Computed values

Sn4SiGe5 (space group R3m) / BEEF-vdW / atomic volume: 29.0 Å³ per atom
tetragonal AlGaBeTe4 (space group I-4, No. 82), +1.6% biaxial strain in the (001) plane, other dimensions held / DFT-r2SCAN (remark: without LO-TO splitting) / top zone-centre optical mode: 427 cm^-1
tetragonal PdNi2V (space group P4/mmm, No. 123) / DFT-r2SCAN / calculated VBM–CBM gap: 0.00 eV
monoclinic TiMgLi2Se4 (space group P2/m, No. 10) / PET-OMAD-S+D3(BJ) (machine-learned potential) / softest optical mode frequency at q = 0 (negative if unstable): 64.59 cm^-1
In4AlP3Sb2 (space group Imm2) / PET-OMat-S (machine-learned potential) / softest optical mode frequency at q = 0 (negative if unstable): 35.52 cm^-1
tetragonal SnMnRb2S4 (space group I-42m, No. 121) / N12 / atomic volume: 26.2 Å³ per atom
orthorhombic Al2Ga3InSb6 (space group C222, No. 21) / DFT-PBEsol / electron effective mass m*: 0.03 mₑ
6H-cadmium diiodide (space group P3m1, No. 156) / DFT-HSE06 / calculated VBM–CBM gap: 3.21 eV [measured: CdI2 (phase not stated): band gap = 3.1 eV (bulk)]